Q: What does PET-OMAD-S (machine-learned potential) give for intermetallic Ag2Rh2Pt5 (Imm2)?
A: The formation energy per atom is 0.1 eV atom⁻¹.